Computed values

A P-on-Si substitution in zinc-blende SiGe (ordered alloy, q = +1) was studied in DFT (r2SCAN) (remark: such values missed their lab check; metastable, as the same atoms form a lower defect; one k-point can split like atoms by about 0.3 eV), where its initial-state Ge 2p core-level shift (CLS) in binding energy vs. pristine bulk, mean over 4 atoms 2.4 Å from the defect centre equals 0.78 eV. Within DFT (r2SCAN), an O interstitial defect paired with a F interstitial defect in germanium (at the experimental lattice parameters, charge state -1) (remark: such values missed their lab check; one k-point can split like atoms by about 0.3 eV) is found to have an initial-state Ge 2p core-level shift (CLS) in binding energy vs. pristine bulk, mean over 2 atoms 3.7 Å from the defect centre of -0.24 eV, an initial-state Ge 2p core-level shift (CLS) in binding energy vs. pristine bulk, mean over 2 atoms 3.8 Å from the defect centre of -0.23 eV, a ΔEB(Ge 2p) w.r.t. perfect bulk (initial-state approx., 1 atom, 4.5 Å from defect center) of -0.21 eV, a ΔEB(Ge 2p) w.r.t. perfect bulk (initial-state approx., 1 atom, 4.6 Å from defect center) of -0.17 eV and a ΔEB(Ge 2p) w.r.t. perfect bulk (initial-state approx., 1 atom, 5.3 Å from defect center) of -0.36 eV.